We ran DFT-HSE06 on Al2B2N3As (space group Imm2, orthorhombic) and found that its calculated smallest direct gap is 2.085 eV. When chalcopyrite magnesium silicon arsenide (-1.5% biaxial strain in the (100) plane) is calculated with SevenNet-0 (machine-learned potential), the energy relative to the unstrained cell is 2.180 meV/atom and the mean in-plane stress, positive in tension is -0.964 GPa.